[MACE-MPA-0 (machine-learned potential)] Mn3Co3Al5Ge (Cmm2): shear modulus (VRH average) = 79.12 GPa, E_VRH = 199.2 GPa, isotropic Poisson ratio (VRH) = 0.259, vL (polycrystal) = 6.285 km/s, speed of sound (shear waves, polycrystal) = 3.585 km/s, Debye characteristic temperature from elastic data = 513.2 K
[PET-OMat-S (machine-learned potential)] UNi5Si3 (P4/mmm): shear modulus (VRH average) = 66.45 GPa, E_VRH = 176.1 GPa, stiffness matrix element C11 = 270.7 GPa, stiffness matrix element C12 = 70.50 GPa, stiffness matrix element C13 = 152.3 GPa, stiffness matrix element C33 = 227.2 GPa
[PET-OMat-S (machine-learned potential)] BaMgPb (No. 129): shear modulus (VRH average) = 16.87 GPa, E_VRH = 41.37 GPa, stiffness matrix element C11 = 56.16 GPa, stiffness matrix element C12 = 6.43 GPa, stiffness matrix element C13 = 16.07 GPa, stiffness matrix element C33 = 38.06 GPa
[r²SCAN] Au7Co (No. 225), in the Ir7Co lattice (remark: doubtful): shear modulus (VRH average) = 61.75 GPa, E_VRH = 176.5 GPa, isotropic Poisson ratio (VRH) = 0.429, vL (polycrystal) = 4.824 km/s, speed of sound (shear waves, polycrystal) = 1.698 km/s, Debye characteristic temperature from elastic data = 238.8 K
[r²SCAN] GdAgS2 (No. 166): shear modulus (VRH average) = 15.62 GPa, E_VRH = 43.61 GPa, stiffness matrix element C11 = 131.7 GPa, stiffness matrix element C12 = 59.45 GPa, stiffness matrix element C13 = 49.29 GPa, stiffness matrix element C33 = 77.29 GPa
[SevenNet-0 (machine-learned potential)] lithium orthoantimonate (No. 139): shear modulus (VRH average) = 69.23 GPa, E_VRH = 159.9 GPa, stiffness matrix element C11 = 226.2 GPa, stiffness matrix element C12 = 53.30 GPa, stiffness matrix element C13 = 38.33 GPa, stiffness matrix element C33 = 77.71 GPa
[LDA] Li3BrI2 (Imm2): shear modulus (VRH average) = 4.60 GPa, E_VRH = 12.76 GPa, isotropic Poisson ratio (VRH) = 0.388, vL (polycrystal) = 2.680 km/s, speed of sound (shear waves, polycrystal) = 1.149 km/s
[PET-OMat-S (machine-learned potential)] La2Co3RuGe4 (No. 115): shear modulus (VRH average) = 49.98 GPa, E_VRH = 129.6 GPa, stiffness matrix element C11 = 171.9 GPa, stiffness matrix element C12 = 62.17 GPa, stiffness matrix element C13 = 88.94 GPa, stiffness matrix element C33 = 130.0 GPa
[SevenNet-0 (machine-learned potential)] HfTiO4 (Cmmm), on the lattice of HfGeO4: shear modulus (VRH average) = 75.05 GPa, E_VRH = 204.9 GPa, isotropic Poisson ratio (VRH) = 0.365, vL (polycrystal) = 7.021 km/s, speed of sound (shear waves, polycrystal) = 3.234 km/s, Debye characteristic temperature from elastic data = 484.9 K
[PET-OMat-S (machine-learned potential)] GdAG (No. 230), in the Gd3Ga5O12 lattice: shear modulus (VRH average) = 83.48 GPa, E_VRH = 202.7 GPa, stiffness matrix element C11 = 218.5 GPa, stiffness matrix element C12 = 67.79 GPa, stiffness matrix element C44 = 89.37 GPa, isotropic Poisson ratio (VRH) = 0.214
[EAM (force field)] Mg2NiCu3 (No. 166): shear modulus (VRH average) = 38.73 GPa, E_VRH = 104.3 GPa, stiffness matrix element C11 = 163.2 GPa, stiffness matrix element C12 = 84.73 GPa, stiffness matrix element C13 = 84.18 GPa, stiffness matrix element C33 = 182.9 GPa
[PET-OMat-S (machine-learned potential)] In2Al3As3Sb2 (No. 44): shear modulus (VRH average) = 27.12 GPa, E_VRH = 69.33 GPa, isotropic Poisson ratio (VRH) = 0.278, Vickers hardness (empirical model) = 4.096 GPa, vL (polycrystal) = 4.400 km/s, speed of sound (shear waves, polycrystal) = 2.440 km/s
[EAM (force field)] FeCoPdNi (No. 10): shear modulus (VRH average) = 51.92 GPa, E_VRH = 140.2 GPa, isotropic Poisson ratio (VRH) = 0.350, vL (polycrystal) = 4.874 km/s, speed of sound (shear waves, polycrystal) = 2.340 km/s, Debye characteristic temperature from elastic data = 339.7 K
[SevenNet-0 (machine-learned potential)] NiAu7 (No. 139) (remark: doubtful): shear modulus (VRH average) = 7.66 GPa, E_VRH = 22.56 GPa, highest Γ-point phonon frequency of the simulation cell = 133.2 cm⁻¹, isotropic Poisson ratio (VRH) = 0.471, vL (polycrystal) = 2.863 km/s, speed of sound (shear waves, polycrystal) = 0.666 km/s
[SevenNet-l3i5 (machine-learned potential)] ZrPt5Ag2 (No. 139): shear modulus (VRH average) = 50.24 GPa, E_VRH = 137.9 GPa, stiffness matrix element C11 = 247.6 GPa, stiffness matrix element C12 = 170.7 GPa, stiffness matrix element C13 = 145.5 GPa, stiffness matrix element C33 = 214.2 GPa
[PET-OMat-S (machine-learned potential)] Zr2Ta2NbCo (No. 12): shear modulus (VRH average) = 54.95 GPa, E_VRH = 147.2 GPa, isotropic Poisson ratio (VRH) = 0.339, vL (polycrystal) = 4.689 km/s, speed of sound (shear waves, polycrystal) = 2.314 km/s, Debye characteristic temperature from elastic data = 291.0 K
[PET-OMAD-S (machine-learned potential)] WPt5 (No. 189): shear modulus (VRH average) = 75.02 GPa, E_VRH = 206.4 GPa, stiffness matrix element C11 = 390.2 GPa, stiffness matrix element C12 = 233.7 GPa, stiffness matrix element C13 = 202.9 GPa, stiffness matrix element C33 = 435.6 GPa
[SevenNet-l3i5 (machine-learned potential)] Ca2Pb4Se3S3 (No. 10): shear modulus (VRH average) = 25.05 GPa, E_VRH = 64.35 GPa, isotropic Poisson ratio (VRH) = 0.284, vL (polycrystal) = 3.650 km/s, speed of sound (shear waves, polycrystal) = 2.003 km/s, Debye characteristic temperature from elastic data = 220.2 K
[PET-OMat-S (machine-learned potential)] fluorite neptunium(IV) oxide: shear modulus (VRH average) = 76.95 GPa, E_VRH = 201.7 GPa, stiffness matrix element C11 = 343.9 GPa, stiffness matrix element C12 = 93.89 GPa, stiffness matrix element C44 = 55.02 GPa, isotropic Poisson ratio (VRH) = 0.310
[GFN1-xTB (tight binding)] SnGe8Si3 (No. 156): shear modulus (VRH average) = 27.56 GPa, E_VRH = 72.96 GPa, stiffness matrix element C11 = 106.1 GPa, stiffness matrix element C12 = 54.20 GPa, stiffness matrix element C13 = 42.80 GPa, stiffness matrix element C33 = 129.8 GPa
[PBEsol] Cs2MgGe (No. 63), in the Cs2MgPb lattice: shear modulus (VRH average) = 2.83 GPa, E_VRH = 7.36 GPa, isotropic Poisson ratio (VRH) = 0.301, vL (polycrystal) = 1.752 km/s, speed of sound (shear waves, polycrystal) = 0.936 km/s, Debye characteristic temperature from elastic data = 86.49 K
[PET-OMat-S (machine-learned potential)] Nb3Au (Pm-3n): shear modulus (VRH average) = 29.77 GPa, E_VRH = 84.35 GPa, stiffness matrix element C11 = 275.9 GPa, stiffness matrix element C12 = 115.0 GPa, stiffness matrix element C44 = 12.99 GPa, isotropic Poisson ratio (VRH) = 0.417
[PET-OMat-S (machine-learned potential)] PtPd3Ni4 (I4/mmm): shear modulus (VRH average) = 70.58 GPa, E_VRH = 187.8 GPa, stiffness matrix element C11 = 253.5 GPa, stiffness matrix element C12 = 145.6 GPa, stiffness matrix element C13 = 160.1 GPa, stiffness matrix element C33 = 225.1 GPa
[PET-OMat-S (machine-learned potential)] Hf2Ir2Co2SnAl (No. 115): shear modulus (VRH average) = 77.83 GPa, E_VRH = 204.0 GPa, stiffness matrix element C11 = 292.4 GPa, stiffness matrix element C12 = 102.4 GPa, stiffness matrix element C13 = 141.5 GPa, stiffness matrix element C33 = 259.5 GPa